Calculated properties

Compound & Case & Method & Remark & Result \\
\hline
interstitial hydrogen near the interface of SiO₂ with Si₀.₅Ge₀.₅(001) pseudomorphically strained to Si & on the a-SiO₂ side, 5.4 Å from interface 1, bonds: 1 O at charge +1, 1 Si at charge -1 & r²SCAN & one site in one model; its depth differs with its charge; the same calculation in HSE06 missed its lab check & U_eff (q = 0) -0.99 eV \\
near-interfacial interstitial C in a stack of nitrided SiO₂ on the polar faces of 4H-SiC & 5.5 Å into the amorphous SiO2 from interface 1, the Si face, (0001), of 4H-SiC against nitrided SiO2, bonded to 1 O + 1 Si at charge +2, bonded to 1 O + 2 Si at charge -1 & r²SCAN & one site in one model; includes a wider rearrangement of the stack; the defect moves or rebonds away from this site; the same calculation in HSE06 missed its lab check & U_eff (q = 0) 3.13 eV \\
Mo_Al near the amorphous Al₂O₃/MoS₂ monolayer heterointerface & site in the amorphous Al₂O₃ film, 2.9 Å off interface 1, CN = 4 (O) & HSE06+D3(BJ) & one site in one model; not converged with the cell's size; this method missed its lab check & U_eff (q = +2) 1.59 eV \\
single O vacancy in the near-interface region of an amorphous SiO₂/(2̄01)-oriented β-Ga₂O₃ structure & site 3.7 Å inside β-Ga₂O₃, measured from interface 1, coordinated by 3 Ga & TASK & one site in one model; a nearby site is lower; a lower state of another sort isn't counted; not converged with the cell's size; the same calculation in HSE06 missed its lab check & U_eff (q = +1) -0.80 eV \\
H interstitial near the SiO₂/Si(001) interface (model 2) & 7.0 Å into the Si from interface 2, bonded to 2 Si at charge +1, bonded to 1 Si at charge -1 & HSE & one site in one model; its depth differs with its charge; this method missed its lab check & U_eff (q = 0) -0.17 eV \\
S on O's site near the interface of amorphous HfO2 on monolayer WS2 & 0.7 Å into the amorphous HfO2 from interface 1, at a site bonded to 2 Hf & HISS & one site in one model; not converged with the cell's size; the same calculation in HSE06 missed its lab check & U_eff (q = +1) -0.89 eV \\
Zn on Hf's site near the interface of amorphous HfO2 on amorphous InGaZn4O7 & 1.0 Å into the amorphous HfO2 from interface 2, at a site bonded to 7 O & HSE & one site in one model; includes a wider rearrangement of the stack; involves a charge at which the stack's own anions bond to each other; this method missed its lab check & U_eff (q = 0) 0.91 eV \\
vacant N site near the boundary between Si₃N₄ and GaN(11̄00) & site in the amorphous Si₃N₄ film, 4.1 Å off interface 2, CN = 3 (Si) & HSE & one site in one model; this method missed its lab check & U_eff (q = 0) -0.13 eV \\
oxygen interstitial close to the amorphous ZrO₂/amorphous Al₂O₃ interface & a-Al₂O₃, 1.2 Å from interface 2, neighbours 1 Al + 1 O + 1 Zr at q = 0, 2 Al + 1 Zr at q = -2 & r²SCAN & one site in one model; the defect moves or rebonds away from this site; not converged with the cell's size; its depth differs with its charge; the same calculation in HSE06 missed its lab check & U_eff (q = -1) -0.57 eV \\
Si monovacancy in the vicinity of the Si₀.₇₅Ge₀.₂₅(110)/SiO₂ interface with Si₀.₇₅Ge₀.₂₅ biaxially strained to the Si lattice parameter & at a depth of 8.7 Å in the Si₀.₇₅Ge₀.₂₅ from interface 1, with 3 Ge + 1 Si as nearest neighbors & r²SCAN & one site in one model; the same calculation in HSE06 missed its lab check & U_eff (q = -1) 0.28 eV; U_eff (q = -2) 0.33 eV; U_eff (q = -3) 0.29 eV \\
interstitial oxygen in amorphous indium gallium zinc oxide (In:Ga:Zn = 4:1:1) & at a site where it rests at charge 0 as a peroxide ion, with O bonded to Zn at 2.08 Å, In at 2.16 Å, and O bonded to In at 2.18 Å, In at 2.31 Å, Zn at 2.36 Å & HISS & a learned potential made the glass; not checked against measurements, and a related check on crystals missed; a single hole may be bound too weakly; one site in one model & effective U parameter (correlation energy) -1.14 eV \\
O interstitial near the interfaces of a HfO₂/SiO₂/Si(110) gate stack & 1.1 Å into the amorphous HfO2 from interface 3, the second interface of SiO2 with HfO2, bonded to 3 Hf + 1 O at charge 0, bonded to 2 Hf at charge -2 & HISS & one site in one model; its depth differs with its charge; the same calculation in HSE06 missed its lab check & U_eff (q = -1) -0.23 eV \\
In-vacancy defect near the Al₂O₃–In₀.₅Ga₀.₅As(001) (cation-terminated) interface & 3.3 Å into the In0.5Ga0.5As from interface 2, the lower cation-terminated (001) face of In0.5Ga0.5As against Al2O3, at a site bonded to 4 As & HSE & one site in one model; the defect moves or rebonds away from this site; includes a wider rearrangement of the stack; this method missed its lab check & U_eff (q = +1) 0.95 eV; U_eff (q = 0) -0.73 eV \\
oxygen interstitial close to the amorphous HfO₂/amorphous SiO₂ interface & on the amorphous SiO₂ side of interface 1 at 5.0 Å, 1 O + 1 Si neighbours in the 0 state and 2 Si in the -2 state & TASK & one site in one model; the same calculation in HSE06 missed its lab check & U_eff (q = -1) 0.10 eV \\
interstitial O near the interface of amorphous Al2O3 on amorphous In3GaZn2O8 & 7.3 Å into the amorphous In3GaZn2O8 from interface 2, bonded to 1 In + 1 O + 1 Zn at charge +2, bonded to 2 In + 2 Zn at charge -2 & HISS & one site in one model; the same calculation in HSE06 missed its lab check & U_eff (q = 0) 1.01 eV; U_eff (q = -1) -0.58 eV \\
Ga_Si defect near the interface of SiO₂ with the polar faces of Al₀.₂₅Ga₀.₇₅N & interface 2, Al₀.₂₅Ga₀.₇₅N (0001̄) (N face)/amorphous SiO₂, d = 5.8 Å into the SiO₂, site bonded to 4 O atoms & TASK & one site in one model; includes a wider rearrangement of the stack; involves a charge at which the stack's own anions bond to each other; the same calculation in HSE06 missed its lab check & U_eff (q = 0) 0.16 eV \\